{"formula": "Si: silicon with 2 P added and 3 Si removed, in charge state +1, structure 413ea1", "xc": "PBEsol", "energy difference ΔE with respect to the starting configuration [eV]": -0.41}
{"formula": "SrK2Br3Cl", "sg": "Pnnm", "xc": "r²SCAN", "ρ [g/cm3]": 2.93, "energy above the lowest-energy combination of other phases [meV atom⁻¹]": 19, "E_coh per atom [eV per atom]": 3.51}
{"formula": "Cs3Y2Cu3Br12", "sg": "P1", "xc": "r2SCAN+rVV10", "calculated band gap [eV]": 2.43}
{"formula": "InAs: the InAs(110) surface with 1 O and 1 Si added, structure 1be252", "xc": "PBEsol", "energy difference ΔE with respect to the starting configuration [eV]": -0.72}
{"formula": "BaRh2P2", "sg": "I4/mmm", "case": "(001) surface", "xc": "r²SCAN", "work function φ [eV]": 1.62}
{"formula": "D023-Ga3Zr", "sg": "I4/mmm", "case": "point defect H(i)", "xc": "GGA-PBE", "binding energy of a single interstitial H atom [eV]": -0.66, "lattice volume expansion due to a single hydrogen interstitial [Å³]": 3.9, "ΔM_tot of the cell on adding one H atom [μ_B]": 0.00}
{"formula": "Lu2Ba3O5Se", "sg": "P4/mmm", "xc": "HSE", "calculated direct gap E_g^dir [eV]": 3.66}
{"formula": "AlGaAs2/GaAs (anion first, ε = −0.4% in GaAs)", "xc": "HSE06 with PBE spin-orbit shift and PBE potential alignment", "remark": "positive if it keeps its carrier in the second material", "valence band discontinuity [eV]": 0.260, "ΔE_c [eV]": 0.212}